Calculations on intermetallic Zr5IrCu4 (P4/mmm) with r2SCAN yield a modulus of elasticity in shear of 37.6 GPa, a tensile modulus of 103 GPa, a negative ratio of transverse to axial strain of 0.37, a density ρ of 8.59 g/cm^3, a bulk modulus of elasticity of 137 GPa and a universal anisotropy factor A_U of 0.87.
With r2SCAN, we obtain for intermetallic Zr2Co (Cmcm) an average Bader charge of Zr of 0.99 e and an average Bader charge of Co of -1.99 e.